Crystal & Space group & Functional & Result \\
\hline
MgZrRuRh & P4mm, no. 99 & DFT-r2SCAN & ωp 4.97 eV; root mean square (RMS) electron velocity on the Fermi surface 5.95 ×10⁵ m/s; interconnect figure of merit ρλ 12.6 ×10⁻¹⁶ Ω m²; lowest plasma frequency ωp 4.84 eV; largest principal plasma frequency 5.23 eV; electrical resistivity times electron mean free path (ρ·λ) for transport along the best axis 10.7 ×10⁻¹⁶ Ω m² \\
VCr2Mn & I4/mmm, no. 139 & DFT-r2SCAN & ωp 3.38 eV; root mean square (RMS) electron velocity on the Fermi surface 5.36 ×10⁵ m/s; interconnect figure of merit ρλ 24.2 ×10⁻¹⁶ Ω m²; lowest plasma frequency ωp 2.89 eV; largest principal plasma frequency 3.60 eV; electrical resistivity times electron mean free path (ρ·λ) for transport along the best axis 21.5 ×10⁻¹⁶ Ω m² \\
Hf3RhZn2 & P4/mmm & DFT-r2SCAN & ωp 3.44 eV; root mean square (RMS) electron velocity on the Fermi surface 4.52 ×10⁵ m/s; interconnect figure of merit ρλ 19.4 ×10⁻¹⁶ Ω m²; lowest plasma frequency ωp 2.80 eV; largest principal plasma frequency 3.73 eV; electrical resistivity times electron mean free path (ρ·λ) for transport along the best axis 16.7 ×10⁻¹⁶ Ω m² \\
BaNiRuP2 & I-4m2, no. 119 & DFT-r2SCAN & ωp 3.94 eV; root mean square (RMS) electron velocity on the Fermi surface 4.31 ×10⁵ m/s; interconnect figure of merit ρλ 14.8 ×10⁻¹⁶ Ω m²; lowest plasma frequency ωp 2.88 eV; largest principal plasma frequency 4.38 eV; electrical resistivity times electron mean free path (ρ·λ) for transport along the best axis 11.9 ×10⁻¹⁶ Ω m² \\
Ti2RuIr & P4/mmm, no. 123 & DFT-r2SCAN & ωp 4.85 eV; root mean square (RMS) electron velocity on the Fermi surface 4.38 ×10⁵ m/s; interconnect figure of merit ρλ 9.58 ×10⁻¹⁶ Ω m²; lowest plasma frequency ωp 4.07 eV; largest principal plasma frequency 5.20 eV; electrical resistivity times electron mean free path (ρ·λ) for transport along the best axis 8.16 ×10⁻¹⁶ Ω m² \\
Sc3Zr13 & Amm2, no. 38 & DFT-r2SCAN & ωp 3.72 eV; root mean square (RMS) electron velocity on the Fermi surface 2.89 ×10⁵ m/s; interconnect figure of merit ρλ 11.2 ×10⁻¹⁶ Ω m²; lowest plasma frequency ωp 3.63 eV; largest principal plasma frequency 3.80 eV; electrical resistivity times electron mean free path (ρ·λ) for transport along the best axis 10.2 ×10⁻¹⁶ Ω m² \\
VW2Al & P4_2/mmc, no. 131 & DFT-r2SCAN & ωp 2.40 eV; root mean square (RMS) electron velocity on the Fermi surface 2.87 ×10⁵ m/s; interconnect figure of merit ρλ 27.1 ×10⁻¹⁶ Ω m²; lowest plasma frequency ωp 2.10 eV; largest principal plasma frequency 2.90 eV; electrical resistivity times electron mean free path (ρ·λ) for transport along the best axis 19.4 ×10⁻¹⁶ Ω m² \\
TbGa & Cmcm & DFT-r2SCAN & ωp 3.14 eV; root mean square (RMS) electron velocity on the Fermi surface 4.00 ×10⁵ m/s; interconnect figure of merit ρλ 21.1 ×10⁻¹⁶ Ω m²; lowest plasma frequency ωp 2.54 eV; largest principal plasma frequency 3.74 eV; electrical resistivity times electron mean free path (ρ·λ) for transport along the best axis 14.9 ×10⁻¹⁶ Ω m² \\
Nb2V4Sn3C3 & C2/c & DFT-r2SCAN & ωp 2.85 eV; root mean square (RMS) electron velocity on the Fermi surface 3.01 ×10⁵ m/s; interconnect figure of merit ρλ 20.9 ×10⁻¹⁶ Ω m²; lowest plasma frequency ωp 1.75 eV; largest principal plasma frequency 3.33 eV; electrical resistivity times electron mean free path (ρ·λ) for transport along the best axis 15.6 ×10⁻¹⁶ Ω m² \\
TiCoRhAl & F-43m & DFT-r2SCAN & ωp 3.17 eV; root mean square (RMS) electron velocity on the Fermi surface 3.98 ×10⁵ m/s; interconnect figure of merit ρλ 20.0 ×10⁻¹⁶ Ω m² \\
Ti4Ni15Sb & P4/mmm, no. 123 & DFT-r2SCAN & ωp 1.81 eV; root mean square (RMS) electron velocity on the Fermi surface 2.06 ×10⁵ m/s; interconnect figure of merit ρλ 38.0 ×10⁻¹⁶ Ω m²; lowest plasma frequency ωp 0.50 eV; largest principal plasma frequency 2.19 eV; electrical resistivity times electron mean free path (ρ·λ) for transport along the best axis 26.2 ×10⁻¹⁶ Ω m² \\
Nb4InC2Se & P-6m2, no. 187 & DFT-r2SCAN & ωp 4.39 eV; root mean square (RMS) electron velocity on the Fermi surface 5.39 ×10⁵ m/s; interconnect figure of merit ρλ 14.6 ×10⁻¹⁶ Ω m²; lowest plasma frequency ωp 2.28 eV; largest principal plasma frequency 5.13 eV; electrical resistivity times electron mean free path (ρ·λ) for transport along the best axis 11.1 ×10⁻¹⁶ Ω m² \\
Ba5Zn3 & P4/mmm & r2SCAN+rVV10 & ωp 3.41 eV; root mean square (RMS) electron velocity on the Fermi surface 4.21 ×10⁵ m/s; interconnect figure of merit ρλ 18.7 ×10⁻¹⁶ Ω m²; lowest plasma frequency ωp 2.68 eV; largest principal plasma frequency 3.72 eV; electrical resistivity times electron mean free path (ρ·λ) for transport along the best axis 15.3 ×10⁻¹⁶ Ω m² \\
CaY2S3 & Immm, no. 71 & DFT-r2SCAN & ωp 5.08 eV; root mean square (RMS) electron velocity on the Fermi surface 7.88 ×10⁵ m/s; interconnect figure of merit ρλ 15.6 ×10⁻¹⁶ Ω m²; lowest plasma frequency ωp 4.23 eV; largest principal plasma frequency 5.55 eV; electrical resistivity times electron mean free path (ρ·λ) for transport along the best axis 13.8 ×10⁻¹⁶ Ω m² \\
SrRhPdGa2 & P4/nmm & DFT-r2SCAN & ωp 4.59 eV; root mean square (RMS) electron velocity on the Fermi surface 5.59 ×10⁵ m/s; interconnect figure of merit ρλ 13.5 ×10⁻¹⁶ Ω m²; lowest plasma frequency ωp 3.28 eV; largest principal plasma frequency 5.12 eV; electrical resistivity times electron mean free path (ρ·λ) for transport along the best axis 10.8 ×10⁻¹⁶ Ω m² \\
Ca2Pd7Si4 & Pmn2_1, no. 31 & DFT-r2SCAN & ωp 2.98 eV; root mean square (RMS) electron velocity on the Fermi surface 4.15 ×10⁵ m/s; interconnect figure of merit ρλ 24.0 ×10⁻¹⁶ Ω m²; lowest plasma frequency ωp 2.23 eV; largest principal plasma frequency 3.77 eV; electrical resistivity times electron mean free path (ρ·λ) for transport along the best axis 14.5 ×10⁻¹⁶ Ω m² \\